When strontium gold oxide (Sr5Au2O8) in No. 139 is calculated with hybrid DFT (HSE06), the electronic dielectric constant is 4.04, the refractive index n is 2.01, the double refraction is 0.151, the reflectance in the transparent region below the gap is 0.113 and the α_el is 27.1 Å³ per formula unit.

We ran r²SCAN and HSE06 on lanthanum gadolinium oxide (La3Gd5O12) in No. 24 and found that its electronic dielectric constant is 3.74, its ε_ion is 12.2, its refractive index n is 1.93, its double refraction is 0.004, its reflectance in the transparent region below the gap is 0.101 and its α_el is 38.1 Å³ per formula unit.